DFT results

Calculations on Zn2PBr in I-42d, #122 with r2SCAN yield a relative energy of the α-NaFeO2-type form of 234 meV per atom. With r2SCAN, we obtain for chalcopyrite MgSnAs2 a relative energy of the α-NaFeO2-type form of 183 meV per atom. Calculations on chalcopyrite MgSiP2 in I-42d (type: NaFeO2) with LDA yield a relative energy of the α-NaFeO2-type form of 150 meV per atom.